| compound | symmetry | theory | largest atomic spin magnetic moment [μB] |
|---|---|---|---|
| VSn2I6 | C2/m | HSE06 | 2.824 |